First-principles data

formula & space group & case & functional & result \\
\hline
Zn₂AsBr & R3m, no. 160 & - & DFT-LDA & arithmetic mean of the Voigt and Reuss shear moduli 14.50 GPa; isotropic Young's modulus in the Voigt–Reuss–Hill (VRH) scheme 39.16 GPa; C11 88.64 GPa; C12 53.98 GPa; C13 18.59 GPa; C33 56.91 GPa \\
ZrMo5N6 & C2/m & +3% biaxial strain in the (010) plane, other dimensions held & DFT (PBEsol) & electronic density of states near the Fermi level (within about 0.4 eV) 0.432 states/eV per atom; energy difference ΔE with respect to the unstrained lattice 45.97 meV atom⁻¹; ⟨σ_∥⟩ (tension positive) 22.77 GPa \\
CdZnSSe & P3m1 & -1.2% uniaxial strain along [0001] & DFT-LDA & energy difference ΔE with respect to the unstrained lattice 0.982 meV atom⁻¹; σ_uniaxial (tensile > 0) -1.098 GPa \\
tantalum metal & Im-3m, no. 229 & uniaxially strained by +0.8% along [110] & DFT (PBEsol) & electronic density of states near the Fermi level (within about 0.2 eV) 1.344 states/eV per atom; average band velocity magnitude at E_F 5.918 10⁵ m/s \\